Simulation summary

crystal; theory; Hirshfeld atomic charge of titanium in product 1 [e]; r_C–Cl (new bond in product 2) [Å]; Mayer bond order (MBO) of the newly formed C–Cl bond in the second product; partial atomic charge of carbon in the second product (Hirshfeld method) [e]
gas-phase abstraction Ti(N(CH3)2)2Cl2 + CH3 → Ti(N(CH3)2)2Cl + CH3Cl; ωB97X-D3(BJ); 0.46; 1.77; 0.97; -0.08